Calculated properties

* Si2H6 on Ir(111) with one fcc-hollow O per four surface Ir atoms in a (2×2) arrangement, coverage 0.98 per nm², reacted: split into SiOH (with O from the surface, on Ir), 4 × H (on Ir) and SiH (on Ir and O), 4 Si-H and 1 Si-Si bonds opened: r2SCAN+rVV10 (remark: some Bader basins are ill defined) net Bader charge on the adsorbate's original atoms 3.52 e
* AlH adsorbed on Al/Sc-terminated Al3Sc(111): r2SCAN+rVV10//rev-vdW-DF2 (remark: the same calculation in rev-vdW-DF2 missed its lab check) formation energy (against Al(s) and H2(g)) -0.18 eV
* m-hafnia, Mg–C defect pair (Mg_Hf–C_O), charge +2, at a 3-fold site of O, C1 symmetry, local vibrational mode: the highest of 3, mainly a stretch of O-C: RPBE at r2SCAN's lattice (remark: its lab check passed, but had no case like this) harmonic wavenumber 1260 cm-1
* surface reaction CH3NCH_ads → CH3N_ads + CH_ads on CoSi2(111), Si termination: harmonic transition-state theory on r2SCAN+rVV10//rev-vdW-DF2 (remark: the same calculation in rev-vdW-DF2 missed its lab check on barriers) log10 of the forward rate constant in s⁻¹ (200 °C) -3.5, log10 of the forward rate constant in s⁻¹ (300 °C) -0.7, log10 of the forward rate constant in s⁻¹ (400 °C) 1.3, log10 of the backward rate constant in s⁻¹ (300 °C, per site at unit coverages) 8.0
* amorphous InGaZnO_x (In/Ga/Zn molar ratio 1/3/2), O atom (bonded to 2 Ga and 2 Zn; 3.88 Å from the defect) at interstitial H (charge -1; as a hydroxyl; nearest metals Ga at 2.4 Å, Zn at 2.6 Å, In at 2.9 Å, Zn at 3.0 Å and Zn at 3.0 Å): HSE06 on r2SCAN geometries (remark: such values missed their lab check; a learned potential made the glass; metals trap two of the electrons, and in HSE06 such forms are almost never as stable as charge +1; includes a lasting rearrangement of the glass) quadrupole coupling C_Q of ¹⁷O 3.55 MHz
* w-AlN:Sc with Sc at 41.7% of cation sites, filling adjacent (0001) cation layers successively, unstressed, Al28Sc20N48 simulation cell, collective (uniform) polarization switching through a layered hexagonal intermediate structure: r2SCAN (remark: the same calculation in r2SCAN+rVV10 missed its lab check; real films switch at far lower fields) intrinsic coercive field from the path's steepest slope (forward) 12.2 MV/cm, intrinsic coercive field from the path's steepest slope (backward) 12.2 MV/cm
* the gas-phase ion-pair formation e⁻ + SiCpMe2 → SiCpMe⁺ + CH3⁻ + e⁻: CCSD(T)//ωB97X-D3(BJ) (remark: not checked against measurements) thermochemical threshold energy at 0 K 9.30 eV
* gas-phase reaction MnBr(CO)⁻ → MnBr⁻ + CO: ωB97M-V//ωB97X-D3(BJ) (remark: not checked against measurements; spin-contaminated; the ion may have a lower form) dissociation energy at 0 K 0.14 eV
* decomposition of adsorbed Ti(NH2)Cl2 to adsorbed TiCl2 and adsorbed NH2 on N/Ti-terminated TiN(100): RPBE//rev-vdW-DF2 activation barrier from the adsorbed reactant 1.32 eV
* amorphous InGaZnO4 with 6.9 OH per nm², reaction O-H* + O-Zr(NEtMe)3* → (O)2Zr(NEtMe)2* + HNEtMe (later ligand exchange; following O-H* + Zr(NEtMe)4 → O-Zr(NEtMe)3* + HNEtMe; the grafted Zr is bonded to one O and one OH of the surface), 1.16 nm² cell: r2SCAN+rVV10 (remark: not checked against measurements; may be largely strain; one patch of a glass that a learned potential made; other bonds change too) reaction energy (to the separated products) -0.05 eV, reaction energy (to the adsorbed products, before desorption) -1.03 eV, desorption energy of the gaseous product 0.98 eV
* RhCl(PF3)2 + HCOOH → Rh(HCOO)(PF3)2 + HCl (gas-phase protonolysis): ωB97X-D3(BJ) activation entropy at 298 K and 1 bar (from separated reactants, singlet path) -185.5 J/(mol K), zero-point contribution to the activation enthalpy (from separated reactants, singlet path) -8.9 kJ/mol
* one Sn atom on suspended single-layer 1H-WSe2 with a vacancy cluster of one W plus three nearest-neighbour Se atoms, cut from the top face: HSE06+rVV10 on r2SCAN+rVV10 geometries (remark: the same calculation in r2SCAN+rVV10 missed its lab check) binding energy (at its deepest site, against the free atom, positive if bound) 3.47 eV, energy relative to the free atom (at the transition state for passing through) -2.87 eV, energy relative to an adatom on the pristine sheet (at its deepest site) -2.48 eV, energy relative to an adatom on the pristine sheet (at the transition state for passing through) -1.89 eV